1. Sr2Pd6CuSi (space group C2/m, #12): r2SCAN meta-GGA density of states at the Fermi level 0.33 per eV per atom